| crystal | system | method | remark | result |
|---|---|---|---|---|
| α-cristobalite SiO2(101) with 4.9 single silanols per nm² | C atom (in a molecule with no bond to the surface; bonded to 2 O and C) of intact adsorbed EtCOOH, coverage 0.61 per nm² | PBEsol ΔSCF on r²SCAN+rVV10 geometries | not checked against measurements | core-level C 1s binding-energy shift (relative to C bonded to 2 O and C in gaseous EtCOOH) -0.15 eV |
| a-HfO2 functionalized with OH at 6.7 groups/nm² | C atom (bonded to H, O and 2 C) of intact adsorbed AlMe2(OiPr), at a coverage of 0.84/nm² | HSE06 ΔSCF on r²SCAN+rVV10 geometries | not checked against measurements; one small patch, and a learned potential made the glass | C 1s core-level shift (CLS) referenced to the C atom with H, O and 2 C neighbors in gas-phase Al(CH3)2(OiPr) -1.08 eV |
| adsorbate-free Ru(0001) | C atom (in C8H8O2Ru; bonded to 2 H and 2 C; one of 2 alike) of reacted tricarbonyl(1,3-cyclohexadiene)ruthenium (split into C8H8O2Ru (on Ru) and CO (on Ru)), at a coverage of 0.99/nm² | PBEsol ΔSCF on r²SCAN+rVV10 geometries | not checked against measurements; other products may be lower; a charge-transfer final state, so the main line may lie higher | core-level C 1s binding-energy shift (relative to C bonded to 2 H and 2 C in gaseous Ru(chd)(CO)3, after adding the adsorbate-free surface's work function) -0.93 eV |
| adsorbate-free Mo(110) | C atom (in C5H15N2Si; bonded to 3 H and N; C-N 1.45 Å; one of 2 alike) of reacted SiMe2(NMe2)2 (split into C5H15N2Si (on Mo) and CH3 (on Mo)), at a coverage of 0.89/nm² | r²SCAN ΔSCF on r²SCAN+rVV10 geometries | not checked against measurements; other products may be lower | work-function-corrected C 1s BE shift (adsorbate-free surface Φ added) relative to C bonded to 3 H and N in gas-phase Me2Si(NMe2)2 -0.94 eV; initial-state part of the C 1s shift (relative to C bonded to 3 H and N in gaseous SiMe2(NMe2)2, after adding the adsorbate-free surface's work function) 1.06 eV; final-state (screening) part of the C 1s shift (relative to C bonded to 3 H and N in gaseous SiMe2(NMe2)2, after adding the adsorbate-free surface's work function) -2.00 eV |